We ran r2SCAN with HSE06's shift on Al0.5Si0.28Y0.22O1.193N0.298 glass (remark: a learned potential made the glass) and found that its theoretical Tauc gap is 5.07 eV and its refractive index at 633 nm is 1.799.
When (SiO2)0.817(P2O5)0.124(Al2O3)0.059 glass is calculated with r2SCAN with HSE06's shift (remark: a learned potential made the glass), the theoretical Tauc gap is 7.43 eV and the refractive index at 633 nm is 1.486.
We ran r2SCAN on amorphous Si51Ti25La18Zr6 oxide (remark: a learned potential made the glass) and found that its static dielectric constant is 11.2.
When Ge17Te28Se55 glass (at.%) is calculated with r2SCAN with HSE06's shift (remark: a learned potential made the glass; this method failed a lab check: Tauc gap, between like materials), the theoretical Tauc gap is 1.18 eV.
We ran r2SCAN+rVV10 on As5Te42Se5S48 glass (at.%) (remark: a learned potential made the glass) and found that its density is 4.196 g/cm³, its Young's modulus is 15.7 GPa, its mean coordination is 2.21, its mean bond length is 2.480 Å and its formation energy is 0.114 eV/atom.
We ran r2SCAN+rVV10 on amorphous Zn74W20In6 oxide (remark: a learned potential made the glass) and found that its density is 5.930 g/cm³, its Young's modulus is 65.1 GPa, its mean coordination of the cations is 4.47, its mean bond length is 1.954 Å and its formation energy is -1.79 eV/atom.
We ran r2SCAN with HSE06's shift on B15C70N15 glass (at.%, mass density 3.295 g cm⁻³) (remark: a learned potential made the glass; this method failed a lab check: refractive index) and found that its refractive index at 633 nm is 2.772.
When (Nb2O5)0.435(La2O3)0.304(HfO2)0.261 glass is calculated with r2SCAN with HSE06's shift (remark: a learned potential made the glass), the theoretical Tauc gap is 4.40 eV and the refractive index at 633 nm is 2.135.
When (B2O3)0.352(CaO)0.31(SiO2)0.282(Al2O3)0.056 glass is calculated with r2SCAN with HSE06's shift (remark: a learned potential made the glass), the theoretical Tauc gap is 6.82 eV and the refractive index at 633 nm is 1.556.
When Ge32P12Te18S38 glass (at.%) is calculated with r2SCAN+rVV10 (remark: a learned potential made the glass), the density is 3.762 g/cm³, the Young's modulus is 25.1 GPa, the mean coordination is 2.76, the mean bond length is 2.373 Å and the formation energy is -0.102 eV/atom.
When (ZnO)0.455(B2O3)0.136(GeO2)0.205(SiO2)0.205 glass is calculated with r2SCAN (remark: a learned potential made the glass), the static dielectric constant is 7.84.
We ran r2SCAN on amorphous Si52Al31B17 oxynitride with 52% N (remark: a learned potential made the glass) and found that its static dielectric constant is 7.70.
We ran r2SCAN on (La2O3)0.397(ZrO2)0.529(Nb2O5)0.074 glass (remark: a learned potential made the glass) and found that its static dielectric constant is 25.6.
We ran r2SCAN+rVV10 on amorphous La50Si28Pb22 oxide (remark: a learned potential made the glass) and found that its density is 5.996 g/cm³, its Young's modulus is 62.2 GPa, its mean coordination of the cations is 5.60, its mean bond length is 2.309 Å and its formation energy is -3.12 eV/atom.
When Ge15As21Te64 glass (at.%) is calculated with r2SCAN with HSE06's shift (remark: a learned potential made the glass), the refractive index at 1550 nm is 4.355.
We ran r2SCAN+rVV10 on (Ta2O5)0.442(Bi2O3)0.327(TiO2)0.23 glass (remark: a learned potential made the glass) and found that its density is 7.697 g/cm³, its Young's modulus is 75.1 GPa, its mean coordination of the cations is 5.66, its mean bond length is 2.098 Å and its formation energy is -2.56 eV/atom.
We ran r2SCAN+rVV10 on (PbO)0.541(Bi2O3)0.081(WO3)0.108(TeO2)0.27 glass (remark: a learned potential made the glass) and found that its density is 7.592 g/cm³, its Young's modulus is 34.6 GPa, its mean coordination of the cations is 4.72, its mean bond length is 2.268 Å and its formation energy is -1.43 eV/atom.
We ran r2SCAN+rVV10 on (ZnO)0.64(WO3)0.2(GeO2)0.16 glass (remark: a learned potential made the glass) and found that its density is 5.673 g/cm³, its Young's modulus is 69.1 GPa, its mean coordination of the cations is 4.50, its mean bond length is 1.924 Å and its formation energy is -1.82 eV/atom.
When In20Ge27Se53 glass (at.%) is calculated with r2SCAN (remark: a learned potential made the glass), the static dielectric constant is 21.0.
We ran r2SCAN on glassy Co50Fe40B10 (at.%) (remark: a learned potential made the glass) and found that its density is 8.107 g/cm³, its mean coordination is 12.5, its mean bond length is 2.498 Å and its formation energy is 0.0457 eV/atom.
We ran r2SCAN with HSE06's shift on (Ga2O3)0.538(SiO2)0.462 glass (remark: a learned potential made the glass) and found that its refractive index at 633 nm is 1.725.
We ran r2SCAN on (B2O3)0.326(SiO2)0.485(Na2O)0.189 glass (remark: a learned potential made the glass) and found that its static dielectric constant is 4.82.
We ran HSE06 on (SiO2)0.658(Al2O3)0.208(La2O3)0.134 glass (remark: a learned potential made the glass) and found that its theoretical gap with tail states is 5.69 eV.
When amorphous Sb37Si19As13Te31 is calculated with r2SCAN with HSE06's shift (remark: a learned potential made the glass; this method failed a lab check: Tauc gap, between like materials), the theoretical Tauc gap is 0.533 eV.